Simulation summary

Task: estimate the r2SCAN meta-GGA result for an O atom (bonded to 3 In and 1 Zn; to 4 In and 1 Zn without the defect; 2.77 Å from the defect) at an O vacancy holding one H (charge -1; as H on metal; the missing O was bonded to 4 In; nearest metals In at 1.5 Å, In at 2.1 Å, In at 2.2 Å, In at 2.5 Å and Zn at 3.7 Å) in amorphous In-Ga-Zn-O (In:Ga:Zn = 5:1:6) (remark: such values missed their lab check; a learned potential made the glass; it may ionize in a larger cell; metals trap two of the electrons, and in HSE06 such forms are almost never as stable as charge +1).
Answer: NQCC C_Q for ¹⁷O 2.17 MHz and asymmetry η_Q of the quadrupole coupling tensor 0.13